Task: estimate the vdW-DF2 result for the Zr6NO2(001) surface [Pnnm] (film thickness 9.7 Å).
Answer: average DOS within approximately ±0.2 eV of the Fermi level 0.771 states/eV per atom

Task: estimate the LDA result for neutral Na_In (site 1 of 2) in NaIn2BiI6 [R3] (supercell size: 30 atoms, reference: pure elements) (remark: doubtful: it includes the strain energy of another functional's geometry).
Answer: defect formation enthalpy ΔHf -1.55 eV

Task: estimate the PBEsol result for As substituting for Sn (next to 2 Ge and 2 Sn) in Si2GeSn [Pmm2] (1 in 8).
Answer: average DOS within approximately ±0.4 eV of the Fermi level 0.174 states/eV per atom

Q: What does PBEsol give for HfZrO [P2/m]?
A: The B0 is 175 GPa.

Task: estimate the HSE12s result for the Y3Co2Ni(110) surface [P4/mmm] (film thickness 7.0 Å).
Answer: average DOS within approximately ±0.2 eV of the Fermi level 0.803 states/eV per atom, DOS spin polarization near EF -15.30 % and max. atomic spin moment ms 1.851 μ_B

Task: estimate the HSE06 result for the YNbN2O(010) surface [Pmc21] (film thickness 6.2 Å).
Answer: calculated direct gap Eg,dir 2.989 eV

Task: estimate the PBEsol result for Re substituting for Zr (4-fold site) in Zr3GeO8 [I-42m] (8.33% Re) (remark: doubtful: two programs disagree under PBEsol).
Answer: max. atomic spin moment ms 0.529 μ_B

Q: What does PBEsol give for neutral Va_Ir (site 2 of 3) in Sc2Ir5B4 [Fmmm] (33 atoms per supercell)?
A: The average DOS within approximately ±0.4 eV of the Fermi level is 0.386 states/eV per atom.

Q: What does PBEsol give for MgAg8In2 [C2/m]?
A: The formation energy is -0.10 eV per atom.

Task: estimate the HSE06 result for Si_Sn in delta-AuSn (6.25% Si-doped).
Answer: average DOS within approximately ±0.4 eV of the Fermi level 0.272 states/eV per atom

Q: What does r2SCAN give for neutral Va_W in ordered W0.25Mo0.75 [P2/m] (32 atoms per supercell)?
A: The avg. 1NN radial relaxation around the defect (+ outward, − inward) is -0.012 angstrom and the largest displacement magnitude among host-lattice atoms is 0.036 angstrom.

Task: estimate the HSE06 result for neutral P_Ga (site 1 of 4) in ordered Ga0.5Al0.5P [C2] (supercell size: 32 atoms, reference: pure elements) (remark: doubtful: it includes the strain energy of another functional's geometry).
Answer: defect formation enthalpy ΔHf 3.26 eV

Q: What does PET-OMat-S (machine-learned potential) give for Mn2NbGe [Ama2]?
A: The B0 is 118 GPa.

Task: estimate the r²SCAN+rVV10 result for Bi_Ge in Tl2GeS3 [P-1] (1 out of 6).
Answer: calculated maximum bandgap in the neighbourhood of the Fermi energy 1.619 eV and calculated E_gap (HOMO-LUMO) 0.000 eV
When undoped Tl2GeS3 (P-1) is measured, the band gap is 2.3 eV.

Task: estimate the r²SCAN+SOC result for Au3SnSb2 [I4/mmm].
Answer: calculated energy gap 0.00 eV

Task: estimate the PBEsol result for Cu2CdGeS3Te [Cm].
Answer: average volume per atom 21.3 Å3/atom

Q: What does r2SCAN give for Bi_In in Hf3InN2 [P63/mmc] (1 out of 6)?
A: The a-axis length is 3.196 angstrom, the lattice constant c is 20.36 angstrom, the avg. dopant–NN distance (12 neighbors) is 3.136 angstrom and the relative change in mean atomic volume is 0.220 %.

Q: What does AM05 give for Zr_Ag in tetragonal AgInS2 (1 out of 10) (remark: doubtful: the moment doesn't fit the electron count, so bands are partly filled on this k-mesh)?
A: The net spin magnetic moment per cell is 2.041 μ_B and the max. atomic spin moment ms is 0.873 μ_B.

Task: estimate the r2SCAN result for Al_Zn (site 2 of 4) in BeZn4Se3Te2 [Imm2] (1 out of 12).
Answer: energy of substitution 1.52 eV

Task: estimate the GAM result for the Ti3MoRh2(10-10) surface [P-3m1] (film thickness 3.8 Å).
Answer: average DOS within approximately ±0.2 eV of the Fermi level 1.073 states/eV per atom

Task: estimate the HISS result for a neutral Ca vacancy in Ca4Zn3In [I4/mmm] (32-atom cell) (remark: doubtful).
Answer: average DOS within approximately ±0.4 eV of the Fermi level 0.492 states/eV per atom

Q: What does rMS-RPBEl give for the Fr2Na3Br5(010) surface [C2/m] (film thickness 4.7 Å) (remark: doubtful: it includes the strain energy of another functional's geometry)?
A: The surface formation energy is 0.07 J m⁻².

Q: What does r2SCAN give for Ag substituting for Cu in MgCu2GeTe4 [I-42m] (1 in 10)?
A: The energy of substitution is 0.09 eV.

Q: What does HSE12s give for a (001) film of YS (about 11 Å thick, with Lu for the outermost Y)?
A: The calculated energy gap is 0.00 eV.

Q: What does r²SCAN+D3(BJ)-ATM give for the ilmenite-type ZnSiO3(11-20) surface [R-3] (film thickness 7.1 Å)?
A: The conduction band minimum below the vacuum level is 3.73 eV.

Q: What does MACE-MPA-0 (machine-learned potential) give for HfNbMn2 [P4/mmm]?
A: The min. optical phonon freq. at Γ (imag. as negative) is 100.2 cm-1.

Q: What does r2SCAN give for Ba_Fr in Fr2LiAlF6 [P-3m1] (1 out of 6)?
A: The a-axis length is 6.405 angstrom and the lattice constant c is 5.101 angstrom.

Q: What does PBEsol+DMFT give for Re_W (next to 3 Mo, 2 Nb and 3 W) in ordered NbW2.5Mo2.5 [C2/m] (20% Re-doped)?
A: The maximum PM-phase persistent d-shell moment is 0.056 μ_B and the largest unscreened (instantaneous) d-shell local moment is 1.734 μ_B.

Q: What does r2SCAN give for the (001) surface of Fe6AlSi5 [Immm] (17.5 Å film) (remark: doubtful: the cells may be in different spin or electronic states, so their differences needn't come from the stated change)?
A: The work function φ is 4.87 eV.

Q: What does r2SCAN give for the Eu2O2S(10-11) surface [P-3m1] (film thickness 8.9 Å)?
A: The work function φ is 2.63 eV.

Q: What does TASK give for a neutral As interstitial in CrAsSe [Pca21] (24-atom cell)?
A: The net spin magnetic moment per cell is 25 μ_B and the max. atomic spin moment ms is 3.576 μ_B.

Task: estimate the r2SCAN result for TaMoAs4 [Cm].
Answer: average DOS within approximately ±0.4 eV of the Fermi level 0.424 states/eV per atom